Computed values

Compound & Space group & Functional & Remark & Alloy formation enthalpy from the Cccm parent compounds BaAl$_{2}$Se$_{2}$Te$_{2}$ and BaIn$_{2}$Se$_{2}$Te$_{2}$ [meV per atom] \\
\hline
Ba$_{2}$Al$_{3}$InSe$_{4}$Te$_{4}$ & #6 & PBEsol+D3 & doubtful: it includes the strain energy of another functional's geometry & 4.439 \\
BaAlInSe$_{2}$Te$_{2}$ & #40 & WC & doubtful: it includes the strain energy of another functional's geometry & 3.349 \\